DFT results

[DFT (PBEsol)] CaGeO₃ wollastonite (remark: doubtful): harmonic mean of the directional hole effective masses = 4.391 m₀
[DFT-LDA] monoclinic ordered WSe₀.₂₅Te₁.₇₅ (space group Pm, monoclinic), uniaxially strained by +1.6% along [100]: harmonic mean of the directional hole effective masses = 1.193 m₀
[HSE06+D3] hexagonal BrN₃O₃Ru (space group P6₃mc, hexagonal) (remark: doubtful): harmonic mean of the directional hole effective masses = 2.290 m₀
[r2SCAN+D3(BJ)] tetragonal B₇NP₆ (space group I-4m2, tetragonal): harmonic mean of the directional hole effective masses = 0.303 m₀
[TASK] C14H12N2O4 (space group P-1) (remark: doubtful): harmonic mean of the directional hole effective masses = 6.732 m₀
[HSE06 hybrid DFT] C12H30I4N2 (space group C2/m), at 3 GPa (remark: doubtful): harmonic mean of the directional hole effective masses = 2.853 m₀
[DFT (PBEsol)] triclinic BrCl₃GaLi (space group P1, triclinic) (remark: doubtful): harmonic mean of the directional hole effective masses = 3.331 m₀
[rSCAN] trigonal HfO₈PbSi₂ (space group P3, trigonal) (remark: doubtful): harmonic mean of the directional hole effective masses = 3.437 m₀
[PBEsol+D3(BJ)] beta-Ge3N4 (space group P63/m), +2.4% shear strain between [1-100] and [11-20] (remark: doubtful): harmonic mean of the directional hole effective masses = 8.486 m₀
[r2SCAN meta-GGA] orthorhombic La₂O₃ (space group Pnma, orthorhombic), (100) in-plane biaxial strain of +0.5%: harmonic mean of the directional hole effective masses = 2.502 m₀, energy difference ΔE with respect to the unstrained lattice = 0.383 meV/atom, mean biaxial stress (tension positive) = 0.908 GPa
[r2SCAN meta-GGA] tetragonal Bi₃Li₄SbSr₄ (space group I4mm, tetragonal), uniaxially strained by +0.75% along [100]: harmonic mean of the directional hole effective masses = 0.236 m₀, energy difference ΔE with respect to the unstrained lattice = 0.303 meV/atom, tension-positive uniaxial stress = 0.440 GPa
[DFT (PBEsol)] rhombohedral BiI₆InNa₂ (space group R3, rhombohedral), (0001) in-plane biaxial strain of -0.5%: harmonic mean of the directional hole effective masses = 0.350 m₀, energy difference ΔE with respect to the unstrained lattice = 0.113 meV/atom, mean biaxial stress (tension positive) = -0.072 GPa
[MN15-L] cubic PbTiO3 (space group Pm-3m): harmonic mean of the directional hole effective masses = 0.440 m₀, median optical excitation energy = 6.199 eV
[LAK] KBi2NbO6 (space group R3) (remark: doubtful): harmonic mean of the directional hole effective masses = 2.247 m₀
[DFT (PBEsol)] monoclinic BeCuGaS₃ (space group Cc, monoclinic), at the lattice parameters of BeCuGaSe₃ (remark: doubtful): harmonic mean of the directional hole effective masses = 0.582 m₀
[r2SCAN meta-GGA] MgAg2ZrSe4 (space group I-4): harmonic mean of the directional hole effective masses = 1.150 m₀